compound	space group	method	remark	result
ScTi5N4	C2/m	r2SCAN	-	volume 11.7 Å³/atom
CuZn<sub>2</sub>V<sub>2</sub>O<sub>8</sub>	P-1, #2	Boltzmann equation in the hybrid HSE06	without scattering by spins	ratio of the best direction's lattice thermal conductivity to the worst's at 300 K by the Boltzmann equation in HSE06 1.97; lattice thermal conductivity in its worst direction at 300 K by the Boltzmann equation in HSE06 3.62 W/(m K); mean lattice thermal conductivity in HSE06 at 300 K 5.52 W/(m K)